Calculated properties

formula & symmetry & case & theory & remark & result \\
\hline
cubic OsAl & Pm-3m & vacancy-mediated platinum diffusion, occupying the Al lattice site, associated with a missing Al atom & PBEsol on r2SCAN geometries & not checked against measurements; a lower, disordered structure isn't counted; an upper bound; activation energies built on it missed their lab check & activation energy for migration in three dimensions 4.31 eV; E$_{saddle}$,max (solute hops) − E$_{min}$ (solute–vacancy pair) 1.68 eV \\
alpha-BeO & - & interstitial helium diffusion, path: the lowest for long-range travel along one line, charge 0 & DFT-PBEsol & not checked against measurements & activation energy for migration 1.75 eV; volume of migration, defined as +∂E$_{m}$/∂p 2.2 Å³; dE_m/dε for in-plane biaxial strain, (001) plane (ε > 0 in tension) -153 meV/%; slope of the hopping barrier versus tensile strain for uniaxial loading along [100] -57 meV/% \\
rutile GeO2 & P42/mnm & Pd migration by the interstitial mechanism, path: the lowest for long-range travel along one line, charge +2 & DFT-r2SCAN & not checked against measurements & activation energy for migration 0.91 eV; volume of migration, defined as +∂E$_{m}$/∂p 0.3 Å³; dE_m/dε for in-plane biaxial strain, (001) plane (ε > 0 in tension) -41 meV/%; slope of the hopping barrier versus tensile strain for uniaxial loading along [100] -11 meV/% \\
trigonal W$_{2}$C & P-31m & vacancy-mediated manganese diffusion, occupying the W lattice site, associated with a missing W atom & PBEsol on r2SCAN geometries & not checked against measurements; a lower path may be missing; activation energies built on it missed their lab check & diffusion barrier along [001] 2.64 eV; E$_{m}$ (3D), upper bound 2.72 eV; E$_{saddle}$,max (solute hops) − E$_{min}$ (solute–vacancy pair) 1.82 eV \\
RuSi & Pm-3m & Pd migration by the vacancy mechanism, on Ru's site, paired with a vacancy of Ru & RPBE on r2SCAN geometries & not checked against measurements; an upper bound; activation energies built on it missed their lab check & activation energy for migration in three dimensions 3.53 eV; E$_{saddle}$,max (solute hops) − E$_{min}$ (solute–vacancy pair) 2.00 eV \\
cubic HfC & Fm-3m & interstitial magnesium diffusion & PBEsol on r2SCAN geometries & not checked against measurements & activation energy for migration in three dimensions 1.56 eV; formation energy of the highest transition state for Mg migration, referenced to bulk Mg 9.49 eV \\
cubic NbC & Fm-3m & vacancy-mediated hafnium diffusion, occupying the Nb lattice site, associated with a missing Nb atom & RPBE on r2SCAN geometries & not checked against measurements; the ideal crystal is unstable in this method; activation energies built on it missed their lab check & activation energy for migration in three dimensions 5.01 eV; E$_{saddle}$,max (solute hops) − E$_{min}$ (solute–vacancy pair) 5.01 eV \\
cubic Mo$_{3}$Al & Pm-3n & vacancy-mediated chromium diffusion, occupying the Mo lattice site, associated with a missing Mo atom & DFT-r2SCAN & not checked against measurements; an upper bound; activation energies built on it missed their lab check & activation energy for migration in three dimensions 3.25 eV; E$_{saddle}$,max (solute hops) − E$_{min}$ (solute–vacancy pair) 2.71 eV \\
orthorhombic TiSi & Pnma & interstitial rhenium diffusion, lattice constants b < c < a & DFT-r2SCAN & not checked against measurements & diffusion barrier along [010] 1.18 eV; activation energy for migration in three dimensions 1.68 eV; formation energy of the highest transition state for Re migration, referenced to bulk Re 6.26 eV; energy of the true interstitial relative to the lowest-energy configuration, in which it occupies a host site 0.19 eV; activation energy for migration as a true interstitial, with no stop on a host atom's site 0.98 eV \\
diffusion of the pair of substitutional Cl and a vacancy on N sites in bulk rock-salt TiN & - & - & DFT-r2SCAN & not checked against measurements & diffusion barrier 3.72 eV \\
rutile SnO$_{2}$ & - & interstitial platinum diffusion, path: the lowest for long-range travel along one line, charge +2 & DFT-HSE06 & not checked against measurements & activation energy for migration 1.08 eV; volume of migration, defined as +∂E$_{m}$/∂p -0.1 Å³; dE_m/dε for in-plane biaxial strain, (001) plane (ε > 0 in tension) -27 meV/%; slope of the hopping barrier versus tensile strain for uniaxial loading along [100] -6 meV/% \\
tetragonal WSi$_{2}$ & I4/mmm & vacancy-mediated germanium diffusion, occupying the Si lattice site, associated with a missing Si atom & RPBE on r2SCAN geometries & not checked against measurements; activation energies built on it missed their lab check & activation energy for migration within the (001) plane 0.75 eV; E$_{m}$ (3D), upper bound 1.33 eV; E$_{saddle}$,max (solute hops) − E$_{min}$ (solute–vacancy pair) 0.48 eV \\
hexagonal NbSi$_{2}$ & P6$_{2}$22 & vacancy-mediated tantalum diffusion, occupying the Nb lattice site, associated with a missing Nb atom & RPBE on r2SCAN geometries & not checked against measurements; an upper bound; activation energies built on it missed their lab check & activation energy for migration in three dimensions 4.75 eV; E$_{saddle}$,max (solute hops) − E$_{min}$ (solute–vacancy pair) 4.68 eV \\
Mo2C & Pbcn & V migration by the vacancy mechanism, on Mo's site, paired with a vacancy of Mo, axes a < c < b & optB86b-vdW on r2SCAN geometries & not checked against measurements; a structure wasn't relaxed in its final electronic state; activation energies built on it missed their lab check & diffusion barrier along [001] 2.51 eV; upper limit of the migration energy within the (010) plane 2.56 eV; E$_{m}$ (3D), upper bound 2.62 eV; E$_{saddle}$,max (solute hops) − E$_{min}$ (solute–vacancy pair) 2.33 eV \\
diffusion of the pair of substitutional Cu and a vacancy on Co sites in bulk fluorite CoSi2 & - & - & DFT-r2SCAN & not checked against measurements & diffusion barrier 2.81 eV \\
trigonal V$_{2}$N & P-31m & interstitial iridium diffusion & optB86b-vdW on r2SCAN geometries & not checked against measurements & activation energy for migration within the (001) plane 2.53 eV; E$_{m}$ (3D), upper bound 3.39 eV; formation energy of the highest transition state for Ir migration, referenced to bulk Ir 7.03 eV \\